Task: estimate the LAK on r²SCAN geometries result for an O atom (bonded to 1 In and 2 Ga; 2.73 Å from the defect) at an O vacancy holding one H (charge -1; as H on metal; the missing O was bonded to 1 In and 2 Ga; nearest metals In at 1.7 Å, Ga at 1.9 Å, Ga at 2.4 Å, In at 3.2 Å and Ga at 3.4 Å) in amorphous ternary oxide containing indium and gallium in a mole ratio of 2 to 1 (remark: such values missed their lab check; a learned potential made the glass; it may ionize in a larger cell; metals trap two of the electrons, and in HSE06 such forms are almost never as stable as charge +1; the sign means little, as η is near 1).
Answer: ¹⁷O C_Q -4.19 MHz

Task: estimate the r2SCAN meta-GGA result for Ag at an interstitial site in ordered Mg₀.₅Zn₀.₅O (#26) (chemically ordered alloy).
Answer: distance between Ag and its nearest neighbor O in the +2 charge state 2.00 Å and distance between Ag and its nearest neighbor O in the +1 charge state 2.15 Å

Task: estimate the LAK on r²SCAN+rVV10 geometries result for 2H-MoSe2 (P63/mmc) with C on 2.08% of the Se sites (6.7×10²⁰ cm⁻³) (bulk layered crystal, periodic array of neutral dopants, at the undoped r2SCAN+rVV10 lattice, no spin-orbit coupling) (remark: not checked against measurements; other states lie between the host-like edges).
Answer: theoretical bandgap shift upon doping, measured between the host-like band edges 0.131 eV

Task: estimate the transition-state theory with Eckart tunneling on CCSD(T)//ωB97X-D3(BJ) result for the gas-phase proton-transfer reaction Al(CH₃)F₂ + HF → AlF₃ + CH₄ (remark: the same calculation in ωB97M-V missed its lab check on rates; overstated, as the saddle lies below the reactants).
Answer: log10 of the high-pressure-limit rate constant (cm³ molecule⁻¹ s⁻¹) at 100 °C -11.3, log10 of the high-pressure-limit rate constant (cm³ molecule⁻¹ s⁻¹) at 200 °C -11.6, log10 of the high-pressure-limit rate constant (cm³ molecule⁻¹ s⁻¹) at 300 °C -11.8 and log10 of the high-pressure-limit rate constant (cm³ molecule⁻¹ s⁻¹) at 400 °C -12.0